Simulation summary

Crystal; Symmetry; System; Theory; Remark; Isotropic ⁹¹Zr hyperfine coupling a [MHz]
monoclinic ZrO2; P21/c; N on O's site next to interstitial F, charge -1, spin 1/2, on the O site with 3 Zr at a mean 2.09 Å, about C1 symmetry, nucleus: Zr with 7 O at 2.05 to 2.29 Å, 4.4 Å from the atom with the most spin; DD-PBE0 on HSE06 geometries; "this charge is never the stable one; the isotropic part is numerically unsure by about 3 MHz; the isotropic part lacks core polarization"; -5.71